First-principles data

Formula, Space group, System, Functional, Remark, Result, measured
a-SiO2 (4.1 OH/nm²), -, "reaction [C4H10O3P]* + Ru(dmbd)(CO)3 → [C4H10O3P]Ru(dmbd)(CO)2* + CO (Ru(dmbd)(CO)3 = tricarbonyl(2,3-dimethylbutadiene)ruthenium) at a full inhibitor layer of butylphosphonic acid (bound by BuPO3H2 + OH* → PC4H10O3* + H2O; 3.4 per nm²), less one molecule per cell,, lateral cell area 1.45 nm², under 10 Pa of gas", transition-state theory on ωB97M-V//r²SCAN+rVV10, not checked against measurements; one patch of a glass that a learned potential made; the reference layer relaxed to a lower form; the slab has a lower form; with estimated vibrations, −k_B d ln k_des/d(1/T) of the gaseous product at 250 °C 0.16 eV; log10 of the rate coefficient for desorption of the gaseous product in s⁻¹ at 250 °C 11.5, -
PH3 adsorbed on the clean Mo(110) surface, -, "coverage 0.89 per nm², reacted: split into P (on Mo) and 3 × H (on Mo), 3 P-H bonds opened", rev-vdW-DF2, the same calculation in r2SCAN+rVV10 missed its lab check; other products may be lower, E_ads for reactive adsorption from the gas phase (negative if exothermic) -4.46 eV, -
Ag, Fm-3m, "free-standing 0.44 nm thick (110) film, 3 atomic layers, 300 K, current along [001]", DFT (r2SCAN), not checked against measurements, Sharvin conductance per unit width with E_F shifted by -0.2 eV 4.94 G₀/nm; Sharvin conductance per unit width with E_F shifted by -0.1 eV 5.10 G₀/nm; Sharvin conductance per unit width with E_F shifted by +0.1 eV 5.32 G₀/nm; Sharvin conductance per unit width with E_F shifted by +0.2 eV 5.41 G₀/nm, -
amorphous form of Ga2O3, -, "Ga atom (bonded to 4 O at 1.76 to 1.91 Å), pristine structure from quench run 3", HSE06 on r²SCAN geometries, such values missed their lab check; a learned potential made the glass, quadrupole interaction constant C_Q of the ⁷¹Ga nucleus 21.2 MHz, -
layered Ruddlesden-Popper perovskite Sr2TiO4, -, "coherently strained (001) film, biaxial ε_∥ = -2%, I4/mmm symmetry", HSE06 on r²SCAN+rVV10 geometries, not checked against measurements, calculated energy gap 3.69 eV, -
"atomic Cl adsorbed on GaN(0001), with three F for every four top Ga atoms", -, adsorbate surface density 0.95 × 10¹⁸ m⁻², r²SCAN+rVV10, "a self-trapped state could be lower; the gap nearly closes, so it's sensitive to the cell and method; the slab has an unscreened polarization field; a bond of the surface opens", shortest Cl(adsorbate)-Ga(surface) bond length 2.45 Å, -
otherwise H-covered Si(111), -, "reaction Cl* + H* → HCl(g) (recombinative desorption) at two neighbouring top atoms (Si-Cl and Ge-H), 1.15 nm² cell", transition-state theory on rev-vdW-DF2//r²SCAN+rVV10, "r2SCAN+rVV10 missed its lab check on barriers; a state with two lone dangling bonds may have a lower, spin-polarized form; the products lie above the transition state; the saddle may be that of another motion", log10 k (k in s⁻¹) at 400 °C -3.6; log10 k (k in s⁻¹) at 600 °C 0.5; log10 k (k in s⁻¹) at 800 °C 3.1; log10 k (k in s⁻¹) at 1000 °C 4.9, -
amorphous InGaZnO4 of low density (5.24 g/cm³), -, "In atom (bonded to 6 O at 2.07 to 2.39 Å), defect-free, quenched sample 6", LAK on r²SCAN geometries, "such values missed their lab check, which had only other elements; a learned potential made the glass", quadrupole coupling constant C_Q of ¹¹⁵In 218 MHz, -
N on Te's site beside a vacancy of Te across the layer in free-standing monolayer 2H-MoTe2, -, -, rev-vdW-DF2, -, most stable charge state for E_F at midgap 0.00 e, -
bare TiSi2 (C54) (001), -, "reaction [C4H9S]* + Hf(NMe2)4 → NMe2* + [C4H9S]Hf(NMe2)3 (Hf(NMe2)4 = tetrakis(dimethylamido)hafnium) at a full inhibitor layer of butanethiol (bound by BuSH → C4H9S* + H*; 5.1 per nm²), lateral cell area 1.57 nm², under 10 Pa of gas", transition-state theory on r²SCAN+rVV10, "not checked against measurements; from a constrained structure, not a true saddle; the final products' energy is unknown; the slab has a lower form; with estimated vibrations", "common logarithm of the net per-site reaction rate in s⁻¹ at 150 °C, competition from other reactions ignored -53.4; common logarithm of the net per-site reaction rate in s⁻¹ at 250 °C, competition from other reactions ignored -44.6; common logarithm of the net per-site reaction rate in s⁻¹ at 350 °C, competition from other reactions ignored -38.6", -
an isolated pair of neutral In and Xe atoms, -, "lowest electronic state found, relative to the separate atoms", scalar-relativistic r²SCAN, not checked against measurements, interatomic potential energy U(r) at r = 0.8 Å 756.9 eV; interatomic potential energy U(r) at r = 0.9 Å 483.6 eV; interatomic potential energy U(r) at r = 1 Å 308.9 eV; interatomic potential energy U(r) at r = 1.1 Å 200.3 eV; interatomic potential energy U(r) at r = 1.2 Å 132.9 eV; interatomic potential energy U(r) at r = 1.3 Å 90.34 eV, -
Ti-doped polar orthorhombic HfO2 (Pca2₁) with Ti on 6.25% of cation sites, -, "(111) film, +3% biaxial strain, Hf30Ti2O64 SQS cell, homogeneous polarization switching via the tetragonal phase", HSE06 on r²SCAN+rVV10 geometries, -, calculated energy gap (at the transition state) 4.78 eV, -
the reaction SiFN(CH3)2* → N(CH3)2* + SiF* on Si-terminated tetragonal MoSi2(112), -, -, r²SCAN+rVV10//rev-vdW-DF2, the same calculation in rev-vdW-DF2 missed its lab check; the surface itself rearranges; the top lies below the separated reactants or products, "E_TS − E_IS, with the adsorbed reactant as initial state 0.16 eV", -
the aqueous oxidation of the Ge-Si bond of GeH(GeH3)(SiH3)-SiH3 (a cluster model of SiGe) by HO2⁻, -, "3 further explicit waters, etchant at 1 mol/L, multistep oxidation", LC-ωPBE-D3(BJ)/SMD//B3LYP-D4, this method missed its lab check; the change with temperature is unreliable; ωB97M-V's barriers for Ge and SiGe are far above those from measured etch rates, log10(k_Eyring/s⁻¹) per bond at 80 °C with 1 mol/L etchant -1.4, -
wz-Ga0.75Sc0.25N with a cation-site Y concentration of 4.17%, -, "fully relaxed, one Ga34Sc12Y2N48 SQS, uniform switching through the layered hexagonal (P6_3/mmc) structure", r²SCAN+rVV10, -, "ferroelectric polarization P_s along c, half of the total reversal 2P_s 117.4 μC/cm2; mean distance moved by the anions relative to the cations 1.193 Å; effective charge per anion over the polarization reversal path -3.00 e", -
amorphous WO3 with 4.1 OH per nm² (a model of tungsten's native oxide), -, "bis(cyclopentadienyl)dihydridomolybdenum adsorbed, 1.46 nm² cell", r²SCAN+rVV10, not checked against measurements; one patch of a glass that a learned potential made, "molecular E_ads, negative for exothermic adsorption -1.35 eV", -
Si substituting for Co at the coincidence interface of Si-terminated CoSi2(111) with N-terminated wurtzite AlN(000-1), -, "one antisite atom per 1.10 nm², matched at 9:13 surface cells, rotated by 13.9°, AlN strained by 0.7% and 0.7%", RPBE, "the same calculation in r2SCAN missed its lab check; an idealized interface, with no sites tried inside the AlN; the conductor would break within itself first; includes a transfer of charge that parted faces wouldn't have", Rice–Wang ΔW per antisite atom segregated to the AlN fracture surface (negative if embrittling) -3.01 eV, -
Si(111)/SiO2 interface, -, "Si dangling bond (backed by three Si, a centre of the Pb family) near the interface, 0.8 Å deep in Si, measured from interface 2", hybrid DFT (HSE06), one site in one model; this method failed its lab check, "defect level for the vertical transition from charge +1 to 0, measured from the silicon valence band edge 0.35 eV; reorganisation energy released in charge state 0 after vertical charge transition from +1 0.25 eV; defect level for the vertical transition from charge 0 to +1, measured from the silicon valence band edge -0.15 eV; reorganisation energy released in charge state +1 after vertical charge transition from 0 0.24 eV; ΔQ = (Σ m_i ΔR_i²)^½ between charge states +1 and 0 2.4 amu^½ Å", -
aqueous cleavage of the Si-P bond of SiH2(OH)-PH2 (a cluster model of phosphorus-doped silicon) by HF, -, "with 3 extra explicit water molecules and 1 M etchant, via an associative route other than the lowest route identified", r²SCAN-D4/SMD//B3LYP-D4, this method missed its lab check, ΔG‡ at 25 °C (maximum rise in G from the reactants or any prior minimum) 49.7 kJ/mol, -
bond scission of adsorbed CH2CCH that gives CHCCH* and H* on tungsten (110), -, -, optB88-vdW//rev-vdW-DF2, not checked against measurements, Δ_rE for separately adsorbed species -0.09 eV, -
wz-AlN with a cation-site Er concentration of 41.7%, -, "σ = 0, single SQS configuration, Al28Er20N48", DFT (LDA), the same calculation in r2SCAN+rVV10 missed its lab check, "ε_∞,⊥ 5.77; high-frequency relative permittivity ε_∞ along c 5.92", -
"a single Ir adatom at an A step (with a square microfacet), with Mg in every second site of its edge, of Ir(111)", -, -, DFT (PBEsol), "the same calculation in r2SCAN+rVV10 missed its lab check on barriers; the adatom is metastable, as it's lower once it enters or rearranges the surface; the added element's arrangement is assumed", "diffusion barrier for hops on the terrace above the step 0.564 eV; migration barrier along the step bottom, by hopping 1.456 eV; step-descent barrier by hopping, from the upper step edge 1.260 eV; Ehrlich–Schwoebel barrier for hopping (step-descent saddle energy minus terrace saddle energy) 0.379 eV; energy barrier for an adatom at the upper step edge to descend by exchange with a step-edge atom 0.264 eV; saddle-point energy for step descent by exchange relative to the terrace-diffusion saddle point -0.618 eV", -
SiH3/Si(100)-(2×1)-Cl (one Cl bonded to each dimer atom), -, associative (non-dissociative) adsorption at 0.85 nm⁻², rev-vdW-DF2//r²SCAN+rVV10, "not checked against measurements; a self-trapped state could be lower; the gap nearly closes, so it's sensitive to the cell and method; at best metastable, as a reacted form is lower in r2SCAN+rVV10", adsorption energy (negative if bound) -0.58 eV, -
a bilayer of α-In2Se3 (fourfold side down) on α-In2Se3 (fourfold side up) in AcBbA BcCaB stacking, -, "at -4% biaxial strain, sites lettered from the bottom, anions in capitals", r²SCAN+rVV10, "not checked against measurements; a layer's own planes slip at some shifts, so it may keep its form only by symmetry", interlayer spacing d (between the facing atomic planes) 3.191 Å; potential step ΔV (upper minus lower vacuum) -8.3 mV; interlayer shear frequency ω_S in the rigid-layer model 10.7 1/cm; interlayer breathing frequency ω_LB in the rigid-layer model 20.9 1/cm; ⟨φ⟩_top − ⟨φ⟩_bottom (layer averages of the electrostatic potential at the atoms) -8.8 mV; interlayer charge transfer (electrons moved from the lower to the upper layer) 0.37 ×10¹² cm⁻², -
4H-SiC, P63mc, "Na on C's site, 4H polytype, hexagonal (h) C site, charge +3, Na relaxed off the site, like an interstitial beside a vacancy, no free-carrier scattering, 1e20 defects/cm³, averaged over directions", PBEsol (partly with r²SCAN force constants) + T-matrix and Boltzmann transport, "the same calculation in r2SCAN missed its lab check on dopants that give free carriers; from a small supercell, whose images affect the defect strongly; rough, as a distortion around the defect is nearly unstable", lattice thermal conductivity at 300 K with defect scattering from the mass difference only 393 W m-1 K-1, -
polar α-In2Se3-type monolayer Ga2Se3 covered with a monolayer of PtSe2, -, "1×1 on 1×1 unit cells, mismatch taken up by the polar layer, its dipole directed away from PtSe2, which is on the side with sixfold coordination", HSE06 on r²SCAN+rVV10 geometries, not checked against measurements, calculated energy gap 1.38 eV, -
the gas-phase reaction SnH3F → SnH2F + H, -, -, PBE0-D3(BJ), -, "bond-breaking enthalpy at 298 K 302.2 kJ/mol; entropy of reaction, ΔS_rxn (T = 298 K, P = 1 bar) 125 J/(mol K)", -
gaseous Rh(CO)2(NO), -, name: dicarbonyl(nitrosyl)rhodium, CCSD(T)//ωB97X-D3(BJ), not checked against measurements; a large triples correction, adiabatic ionization potential 8.43 eV, -
gaseous HCOOH, -, -, PBE0-D3(BJ), -, molecular dipole moment 1.57 D; HOMO energy (E_HOMO) -8.60 eV; calculated ΔE_HOMO-LUMO 8.31 eV; zero-point energy 89.4 kJ/mol; standard entropy S° at 298 K 248 J/(mol K), -
gas-phase reaction MoCpH(CO)3 → MoCp(CO)3 + H, -, -, a collision-limit estimate on ωB97M-V//PBE0-D3(BJ), not checked against measurements, "upper-bound log10 k(p→∞) at 200 °C, with k in s⁻¹ -14.6; upper-bound log10 k(p→∞) at 300 °C, with k in s⁻¹ -9.2; upper-bound log10 k(p→∞) at 400 °C, with k in s⁻¹ -5.4", -
B11 ZrAg, "P4/nmm, #129", -, RPBE, -, length of lattice vector a 3.524 Å; cell length c 6.722 Å, "a = 3.471, c = 6.603 Å (B11)"
H abstraction from adsorbed cyclo[C(CH2CH3)(SiH3)CHCHCHCH] giving adsorbed cyclo[C(CH2CH3)(SiH2)CHCHCHCH] and adsorbed H on Ru/Si-terminated CsCl-type RuSi(110), -, -, rev-vdW-DF2, it probably has a faster way to split, "Si–H distance in the transition state, breaking bond 3.17 Å; magnitude of the imaginary frequency at the transition state in the rigid-slab approximation 393 1/cm; net charge on the adsorbate at the saddle point (Bader partitioning) -0.29 e; ΔE_ZPE‡ for the forward reaction -0.07 eV", -